Computed values

clean Si(100)-p(2×2) buckled-dimer surface after addition of 3.4 F atoms per nm², recoil ejection of F from the surface, outermost F coordinated to 1 Si of the surface, kicked straight out along the normal, lateral cell area 1.18 nm², 0 K
functional: r²SCAN
remark: this method missed its lab check on differences between elements' cohesive energies
unrelaxed removal energy of neutral F (all atoms fixed): 5.75 eV